First-principles data

Compound; Space group; Case; Theory; Remark; Result
Y4PdZn2Al; -; (10-10)-oriented slab, about 7 Å thick ({211} on the underlying cubic axes); hybrid DFT (HSE06); -; mean density of states in a window of roughly ±0.2 eV centred on EF 0.671 states/eV per atom
BaSr2Pd; Cmcm, no. 63; -; WC; -; mean density of states in a window of roughly ±0.2 eV centred on EF 0.605 states/eV per atom
Ga3AlN2As2; Cm, no. 8; -; DFT (PBEsol); -; mean density of states in a window of roughly ±0.2 eV centred on EF 0.131 states/eV per atom
(10-11)-oriented AlB2-type ZrB2 surface; P6/mmm, no. 191; 12.9 Å film; optB88-vdW; -; mean density of states in a window of roughly ±0.2 eV centred on EF 0.222 states/eV per atom
V4GeSiN2; P-6m2, no. 187; -; DFT (r2SCAN); -; mean density of states in a window of roughly ±0.2 eV centred on EF 0.815 states/eV per atom
(110)-oriented MgAgBi surface; F-43m, no. 216; 11.7 Å film; DFT (r2SCAN); -; mean density of states in a window of roughly ±0.2 eV centred on EF 0.136 states/eV per atom
(001)-oriented Co2PdNi6 surface; C2/m, no. 12; 21.3 Å film; DFT (LDA); -; "mean density of states in a window of roughly ±0.2 eV centred on EF 1.341 states/eV per atom; DOS spin polarization near EF -76.69 %; maximum atom-resolved spin moment 1.692 μB"
MgTi4InN2; P-6m2; (11-20) surface, 7.6 Å film; HISS; -; mean density of states in a window of roughly ±0.2 eV centred on EF 0.452 states/eV per atom
(101)-oriented Sc3RhCo2 surface; P4/mmm, no. 123; 5.9 Å film; DFT (r2SCAN); doubtful; "mean density of states in a window of roughly ±0.2 eV centred on EF 0.486 states/eV per atom; DOS spin polarization near EF 28.84 %"
TiHf2NbC4; R3m, no. 160; -; DFT (PBEsol); -; "mean density of states in a window of roughly ±0.2 eV centred on EF 0.241 states/eV per atom; Hill shear modulus 201.4 GPa; Hill Young's modulus EH 483.5 GPa; c11 531.6 GPa; c12 129.8 GPa; c13 147.2 GPa"
(010)-oriented BaZnGa surface; Pnma, no. 62; 9.7 Å film; vdW-DF-cx; -; mean density of states in a window of roughly ±0.2 eV centred on EF 0.512 states/eV per atom
LaIr; P63/mmc; -; r2SCAN+SOC; -; "mean density of states in a window of roughly ±0.2 eV centred on EF 0.415 states/eV per atom; mean Fermi speed 3.999 10⁵ m/s"
(001)-oriented AuSn3Sb surface; P2_1/c, no. 14; 11.9 Å film; BEEF-vdW; doubtful; mean density of states in a window of roughly ±0.2 eV centred on EF 0.501 states/eV per atom
Fe2TlS2; I4/mmm; (100) surface, 3.6 Å film; hybrid DFT (HSE06); doubtful; mean density of states in a window of roughly ±0.2 eV centred on EF 0.398 states/eV per atom
DyS; Fm-3m; (110) surface, 3.9 Å film; BEEF-vdW; not the ground state; "mean density of states in a window of roughly ±0.2 eV centred on EF 3.329 states/eV per atom; DOS spin polarization near EF -83.26 %; maximum atom-resolved spin moment 4.263 μB"
(100)-oriented LaRhPtAl2 surface; P4/nmm, no. 129; 8.7 Å film; r2SCAN+rVV10; -; mean density of states in a window of roughly ±0.2 eV centred on EF 0.662 states/eV per atom